At the PET-OMAD-S (machine-learned potential) level, Au4 Ti1 (I4/mmm) shows an elastic constant C44 of 62.66 GPa, a Poisson's ratio (Hill average) of 0.395, a longitudinal speed of sound in a polycrystal of 3.583 km/s, a transverse speed of sound in a polycrystal of 1.490 km/s and an elastic Debye temperature of 192.3 K. According to r²SCAN, Au2 Sn2 Sr1 (I4/mmm) (in the unit cell of SrAu2Al2) has a mean distance to the nearest neighbour of 2.762 Å and a mean distance from the Sn site to its 4 nearest neighbours of 2.676 Å. At the HSE06 level, Bi1 O6 Sb1 Sr2 (R-3) shows a calculated band gap of 3.4 eV. At the PET-OMat-S (machine-learned potential) level, Ir1 Nb4 (I4/m) (remark: without LO-TO splitting) shows a highest zone-center phonon of 259 cm⁻¹. At the HSE06 level, F6 Mo1 Rb1 (R-3) shows a magnetic moment of 0.1 μB per atom. According to MACE-MPA-0+D3(BJ) (machine-learned potential), Ba1 Cd2 K2 O4 (C2/m) has a volume of 20 Å³ per atom. At the GGA-PBEsol level, Ag1 C2 Cs1 (P4/mmm) shows an electron effective mass of 0.47 electron masses. At the EAM (force field) level, Cu1 Pd5 Ti2 (I4/mmm) shows a volume of 15 Å³ per atom. At the MACE-MPA-0 (machine-learned potential) level, Ge2 O7 Ti2 (C2/m) (remark: doubtful: it relaxed to a cell whose proportions differ from the given one's by over 8%) shows a volume of 12 Å³ per atom. At the vdW-DF3-opt1 level, Cu1 Mo1 Rh2 (I4/mmm) shows a density of states within about 0.4 eV of the Fermi level of 0.647 states/eV per atom. At the PET-MAD-S 1.6 (machine-learned potential) level, B7P2As3Sb2 (R3m) shows a volume of 14 Å³ per atom. According to MACE-MPA-0 (machine-learned potential), Be4 Cs1 P3 (P4/mmm) has a volume of 17 Å³ per atom. At the r²SCAN+rVV10 level, S2 Se3 Sn3 Ti1 (P3m1) shows a formation energy of -0.5 eV per atom. At the OFR2 level, Mo4 Pt3 Rh1 (Cmm2) shows a density of states within about 0.2 eV of the Fermi level of 0.571 states/eV per atom. According to r²SCAN, Ru1 V4 W1 (P4/mmm) has a phonon-limited resistivity at 300 K of 9 μΩ cm. At the GGA-PBEsol level, Cd2 Pb2 S3 Te1 (Pm) (under uniaxial strain of +1.5% in the [010] direction) (remark: without LO-TO splitting) shows a highest zone-center phonon of 290 cm⁻¹. According to MACE-MPA-0 (machine-learned potential), Ni1 Ti2 (I4/mmm) (in the unit cell of Ti2Pd) has a lowest optical phonon at the zone centre (negative if imaginary) of 123.2 cm⁻¹. At the HISS level, Au1 K4 Rb1 Sb2 (R-3m) shows a calculated smallest direct gap of 1.917 eV. At the LDA level, Al2 Ba1 Si2 (I4/mmm) (remark: doubtful: it includes the strain energy of another functional's geometry) shows a formation energy of -0.3 eV per atom. At the r²SCAN level, Al1 Ga7 (Fm-3m) shows a density of 6.089 g/cm³, a mean distance to the nearest neighbour of 2.917 Å, a lattice constant a of 8.252 Å and a mean distance from the Ga site to its 12 nearest neighbours of 2.917 Å. At the HSE06 level, Al3 N8 Sc4 Y1 (R3m) shows a formation energy of -1.6 eV per atom. According to GGA-PBEsol, Mg2FeH6 (Fm-3m) (at 5 GPa) has an electron effective mass of 0.89 electron masses. According to vdW-DF-cx, Cd1 In2 Mg1 Pt2 (P-4m2) has a formation energy of -0.4 eV per atom. At the HSE12 level, Co1 Nb1 Pd1 Si2 (I-4m2) shows a calculated band gap of 0.0 eV.